Simulation summary

* gaseous SiH(SH), name: hydrido(sulfanyl)silicon: binary-encounter-Bethe (BEB) theory on G0W0 levels//ωB97X-D3(BJ) (remark: not checked against measurements) ⟨σ_ion v⟩ for Maxwellian electrons at kT_e = 2 eV 4.2e-16 m³/s, ⟨σ_ion v⟩ for Maxwellian electrons at kT_e = 3 eV 3e-15 m³/s, ⟨σ_ion v⟩ for Maxwellian electrons at kT_e = 5 eV 1.7e-14 m³/s, ⟨σ_ion v⟩ for Maxwellian electrons at kT_e = 10 eV 7.5e-14 m³/s
* hydroxylated m-HfO₂(1̄11) with terminal and bridging OH coverages of 2.3 and 2.3 nm⁻², C atom (in C8H19HfO3; bonded to 3 H and C; one of 6 alike) of the adsorbed product of the step O-Hf(OtBu)3* + H2O → O-Hf(OH)(OtBu)2* + tBuOH (earlier: Hf(OtBu)4 binds at O-H and loses OtBu as tBuOH), coverage = 0.76/nm2: r²SCAN+rVV10 (remark: the product may have lower forms) bonded C–H distance 1.09 Å, d(C–C) 1.53 Å, height relative to the topmost heavy atom of the surface before adsorption 4.6 Å
* ordinary Si-Si bond with 2 additional hydrogen atoms close to the interface between SiO₂ and Si₀.₇₅Ge₀.₂₅(001) coherently strained to Si, at a depth of 1.6 Å in the Si₀.₇₅Ge₀.₂₅ from interface 1: HISS (remark: one site in one model; one charge is only metastable; the defect moves or rebonds away from this site; includes a wider rearrangement of the stack; its depth differs with its charge; the same calculation in HSE06 missed its lab check) +1/0 trap level above the Si₀.₇₅Ge₀.₂₅ valence band edge -0.54 eV
* monoclinic YAl₃N₄ in Cm, substitutional Be impurity at the Al site (Be_Al), chemically ordered alloy, 2a site, 4 N neighbors, mean bond length 1.92 Å: DD-RSH-CAM (remark: the carriers may be the host's own; a charge may not be stable; this method missed its lab check) ε(+3/+2) − E_v 0.95 eV, E_c − ε(+3/+2) 3.31 eV